Simulation summary

Crystal & Space group & System & Method & Result \\
\hline
SrScCuTe$_3$(110) surface & No. 63 & d$_{slab}$ = 4.0 Å & r2SCAN+rVV10 & surface formation energy 0.69 J m-2 \\
SnSi$_7$C$_8$ & No. 5 & neutral C self-interstitial, 48-atom supercell, referenced to the pure elements & DFT-r2SCAN & defect formation enthalpy ΔH$_f$ 5.71 eV \\
In4Bi2SeS7 & Cm & - & SevenNet-0 (machine-learned potential) & Debye temperature derived from elastic moduli 148.2 K \\
CaAgCu$_4$ & No. 216 & - & DFT-r2SCAN & DOS near E$_F$ (about ±0.4 eV) 0.397 states/eV per atom \\
Fe$_3$Sn$_7$ & No. 229 & neutral C at an interstitial site, 40-atom supercell, Sn-rich conditions & r2SCAN+SOC & defect formation enthalpy ΔH$_f$ 2.36 eV \\
Cd$_2$Hg$_2$STe$_3$(11$\bar{2}$0) surface & No. 160 & d$_{slab}$ = 11.2 Å & DFT-HSE06 & CBM depth below vacuum 4.32 eV \\
MoWVReS8 & Cm & - & r2SCAN+D3(BJ) & m$_h$* (harmonic average over directions) 0.808 m0; mixing energy relative to W$_2$VReS$_8$ and Mo$_2$VReS$_8$ in the Imm2 structure -1.110 meV per atom \\
ScPd$_4$Au$_3$(100) surface & No. 139 & d$_{slab}$ = 6.1 Å & HISS & DOS near E$_F$ (about ±0.2 eV) 0.283 states/eV per atom \\
Ba$_7$YAu$_2$Ga$_2$ & No. 74 & far configuration & DFT-HSE06 & DOS near E$_F$ (about ±0.4 eV) 0.798 states/eV per atom \\
Ca$_4$AuSnN$_2$(010) surface & No. 38 & d$_{slab}$ = 8.7 Å & optB88-vdW & DOS near E$_F$ (about ±0.2 eV) 0.486 states/eV per atom \\
In3Ga3PSb5 & Cm & neutral H interstitial, 36-atom cell & DFT-PBEsol & calculated highest occupied to lowest unoccupied eigenvalue gap 0.000 eV \\
Mg$_4$Cu$_2$Zn(0001) surface & No. 166 & d$_{slab}$ = 14.1 Å & DFT-r2SCAN & average nearest-neighbour interatomic distance 2.688 angstrom; film thickness (nucleus to nucleus) 12.53 angstrom; separation of the closest pair of atoms 2.647 angstrom \\